DFT results

At the DFT-r2SCAN level, P impurity at the fcc Cu Σ9 (221)[1-10] symmetric tilt GB (substituting for Cu, 1.3 solute atoms per nm²) shows a shortest P-Cu distance of 2.30 Å, a Bader charge of the P solute of -0.61 e and an expansion normal to the boundary, relative to the clean one of -0.02 Å.